With r2SCAN+rVV10, we obtain for a single Ti adatom at a close-packed step of fcc Co(100) (remark: this method missed its lab check on barriers) an Ed on the upper terrace (hop mechanism) of 0.278 eV, a hopping activation energy along the base of the step of 0.118 eV, an energy barrier for an adatom at the upper step edge to hop down to the lower terrace of 0.721 eV and a Schwoebel barrier for hopping over the step edge (descent saddle less terrace saddle) of 0.483 eV.
Calculations on substitutional C on the N site neighboring substitutional C on the N site (C_N–C_N) in aluminum nitride (minimum-energy configuration at every charge state) with DD-r2SCAN (remark: the spin is unsure; not checked against measurements) yield a relaxation volume in charge state +2 with the Fermi level at the valence band maximum of 11.6 Å^3, a ΔV_rel (q = +2, EF = EC) of 25.7 Å^3, a formation energy shift per percent of tensile biaxial (001) strain, q = +2, at EF = EV of -73 meV/%, a rate of change of the formation energy with uniaxial-stress tensile strain along [100], q = +2, Fermi energy at the valence band edge, lowest value over orientations of -42 meV/% and an upper limit over orientations of the formation energy vs. tensile strain slope, uniaxial stress along [100], charge +2, Fermi energy at the valence band edge of 6 meV/%.
Calculations on InGaZnO4 (R3m) with W on 4% of the Ga sites (4.9×10²⁰ cm⁻³) (crystal with Ga and Zn in separate layers, periodic array of neutral dopants, at the undoped r2SCAN lattice, site symmetry 3m, no spin-orbit coupling) with LAK on r2SCAN geometries (remark: not checked against measurements; another form is close in energy, and other methods may prefer it) yield a change in VBM energy due to doping, with the host atom cores as reference of -0.017 eV, a retained spectral weight at the valence band maximum (VBM) of 96 %, a percentage contribution of tungsten to the valence band maximum (VBM) of 0.1 %, a spin splitting at the top of the valence band (E_minority − E_majority) of 0.005 eV, a host-core-aligned shift of the conduction band minimum (CBM) with doping of 0.008 eV and a Bloch spectral weight of the CB edge of 99 %.
With r2SCAN+rVV10, we obtain for a substitutional Er impurity at the Ge site in cristobalite-like germanium(IV) selenide (I4̄2d) a distance between Er and its nearest neighbor Se in the +1 charge state of 2.68 Å, a displacement of Er from the lattice site in charge state +1 of 1.92 Å, a distance between Er and its nearest neighbor Se in the -1 charge state of 2.68 Å and a displacement of Er from the lattice site in charge state -1 of 0.02 Å.